- a-InGaZnO4, Zn atom (neighbours O at 1.98, 1.99, 1.99 and 2.05 Å; nearest metal Zn at 3.00 Å; 2.2 Å from the defect) at an O vacancy (charge +2; the missing O was bonded to 1 In, 1 Ga and 2 Zn; nearest metals Ga at 2.0 Å, Zn at 2.1 Å, Zn at 2.2 Å, In at 2.4 Å and Ga at 3.5 Å): HSE06 on r2SCAN geometries (remark: such values missed their lab check; a learned potential made the glass) quadrupole coupling C_Q of ⁶⁷Zn 22.6 MHz, field-gradient asymmetry η 0.71
- aqueous [La(HO2)(OH)(H2O)6]⁺, capped square antiprismatic, singlet, ligand bound by 1 O and 1 OH, protonated at coordinated O; ligand, in any protonation state: peroxide: ωB97M-V/SMD//B3LYP-D4 with 12 explicit outer waters total intrinsic atomic orbital charge on the outer waters 0.06 e
- electron-impact dissociative attachment of SnCl2I gas forming SnCl2 and I⁻: CCSD(T)//ωB97X-D3(BJ) (remark: not checked against measurements) thermochemical threshold energy at 0 K -2.26 eV
- tetragonal MoSi2 [I4/mmm], substitutional aluminum impurity at the molybdenum site (AlMo): PBEsol + defect scattering theory (remark: not checked against measurements; only the initial slope, as a whole at.% may add far less; may not be converged with the cell's size) residual resistivity in the dilute limit (averaged over directions) 176 μΩ cm per at.%
- Ru(0001) with one fcc-bound H atom per top-layer Ru atom, surface Ru atom (bonded to 2 H and 9 Ru, and to O of the adsorbate; level with the adsorbate-free surface's top heavy atom; one of 3 alike) beside reacted atomic O (turned into OH (with H from the slab, on Ru)), areal coverage of 0.99 per square nanometer: RPBE ΔSCF on r2SCAN+rVV10 geometries (remark: other products may be lower) core-level Ru 3d5/2 binding energy (from the Fermi level, calibrated to one measured line) 279.98 eV, core-level Ru 3d5/2 binding-energy shift (relative to the substrate's own line) -0.01 eV
- SiH2(NEt2)2 adsorbed on bare C54-TiSi2(001), molecular adsorption, coverage 0.64 nm⁻²: optB88-vdW (remark: not checked against measurements; partly dissociated, with a bond stretched by over 18%; the thin slab distorts; the surface is metastable, as it has a lower form) adsorption energy (negative if bound) -1.76 eV
- a Si dangling bond (backed by three O) near the interface of SiO2 on Si(001), 3.1 Å into the amorphous SiO2 from interface 1, total charge 0, reaction: Si• + H2 → Si-H + H: LC-ωPBE (remark: one path at one site in one model; the products have a lower arrangement; the same calculation in HSE06 missed its lab check) reverse barrier 0.31 eV, reaction energy (final less initial state) 0.22 eV
- C14 Laves phase Li2Ca [P63/mmc], structure optimized with r2SCAN: HSE06 + Boltzmann transport with a constant relaxation time (remark: the same calculation in r2SCAN missed its lab check on Hall coefficients for a constant mean free path; a component's sign depends on the scattering that is assumed) ordinary weak-field Hall coefficient at 295 K (negative if electron-like) (field along a) -2.55 ×10⁻¹⁰ m³/C, ordinary weak-field Hall coefficient at 295 K (negative if electron-like) (field along c) -2.48 ×10⁻¹⁰ m³/C, ordinary weak-field Hall coefficient at 295 K (negative if electron-like) (averaged over directions) -2.52 ×10⁻¹⁰ m³/C
- amorphous oxide with a metal composition of In:Ga:Zn = 5:1:3, In atom (bonded to 5 O; 3.68 Å from the defect) at an O vacancy (charge 0; the missing O was bonded to 3 In and 1 Zn; nearest metals In at 1.7 Å, In at 1.9 Å, Zn at 2.2 Å, In at 2.7 Å and In at 3.5 Å): r2SCAN (remark: not checked against measurements; a learned potential made the glass; with the core hole its sign may differ) initial-state In 1s binding-energy shift (relative to its element's mean in the defect-free film) -0.23 eV, initial-state In 1s binding-energy shift (relative to the same atom without the defect) -0.04 eV
- wurtzite-type CoO(0001) surface with a bridging OH coverage of 5.7 nm⁻² (model of the native oxide of Co), reaction O-H* + Ru(tmm)(CO)3 → O-Ru(CO)3(tmm·H)* (Ru(tmm)(CO)3 = tricarbonyl(trimethylenemethane)ruthenium) at a full inhibitor layer of acetylacetone (enol) (bound by Hacac + OH* → C5H7O2* + H2O; 2.8 per nm²), less one molecule per cell,, cell footprint 1.40 nm²: HSE06-D3(BJ)//r2SCAN+rVV10 (remark: not checked against measurements; other bonds change too) reaction energy (from the separated reactants to the adsorbed products) -0.43 eV
- amorphous InZnO_x (In/Zn = 5/1), O atom (bonded to 3 In and 1 Zn; 2.96 Å from the defect) at an O vacancy (charge 0; the missing O was bonded to 3 In; nearest metals In at 1.9 Å, In at 2.5 Å, In at 2.5 Å, In at 3.1 Å and In at 3.3 Å): r2SCAN (remark: such values missed their lab check; a learned potential made the glass; it may ionize in a larger cell; the sign means little, as η is near 1) quadrupole coupling C_Q of ¹⁷O 3.45 MHz, field-gradient asymmetry η 0.94
- the reaction tmm* + O* → CH2C(CH)CH2* + OH* on Mo(111), tmm: trimethylenemethane: optB88-vdW//rev-vdW-DF2 (remark: the same calculation in rev-vdW-DF2 missed its lab check) activation barrier from the separately adsorbed reactants 1.26 eV
- interstitial Cs in a-SiCN:H with 39 at.% H, defect charge +1, EF at mid-gap, mean over cells (lowest-energy site in each): PBEsol on r2SCAN geometries (remark: not checked against measurements; the glass is a bond-switching model; the glass settled further in some cells) solution energy (against bulk Cs) -0.74 eV, solution energy (against a free Cs atom) -1.52 eV
- TaN [P-6m2], Mo migration by the vacancy mechanism, on Ta's site, paired with a vacancy of Ta: r2SCAN Bader charge of Mo (in the lowest state) 1.16 e, magnetic moment of Mo (in the lowest state) 0.0 μB, relaxation volume (in the lowest state) -5.8 Å³, shortest Mo-N distance (in the lowest state) 2.14 Å
- bixbyite In2O3 [Ia-3], Zn on In's site, charge +1, spin 1, on the In site with 6 O at a mean 2.19 Å, about C2 symmetry, nucleus: In with 6 O at 2.14 to 2.21 Å, 2.16 Å from the atom with the most spin, mean of 2 alike: DD-PBE0 on HSE06 geometries (remark: a lower, rearranged state exists) quadrupole coupling eQVzz/h of ¹¹⁵In -85.8 MHz, net spin on the atom (in its Voronoi cell) -0.009 electrons
- SiHI2* ⟶ SiI2* + H* dissociation on the mixed Ru/Si-terminated (110) facet of RuSi (CsCl type): harmonic transition-state theory on optB88-vdW//rev-vdW-DF2 (remark: the same calculation in rev-vdW-DF2 missed its lab check on barriers) log10 of the forward rate constant in s⁻¹ (200 °C) 5.7, log10 of the forward rate constant in s⁻¹ (300 °C) 7.1, log10 of the forward rate constant in s⁻¹ (400 °C) 8.1, log10 of the backward rate constant in s⁻¹ (300 °C, per site at unit coverages) 10.1